Computed values

## a-Al<sub>20.3</sub>Si<sub>13.4</sub>Zn<sub>4.6</sub>O<sub>61.8</sub>
r²SCAN+rVV10 results
remark: a learned potential made the glass
density: 3.029 g/cm3
modulus of elasticity: 103 GPa
average cation coordination: 4.28
average distance between bonded atoms: 1.770 angstrom
formation energy per atom: -2.95 eV atom⁻¹

## amorphous B54Si30Ba16 oxide
r²SCAN results
remark: a learned potential made the glass
static dielectric constant: 5.62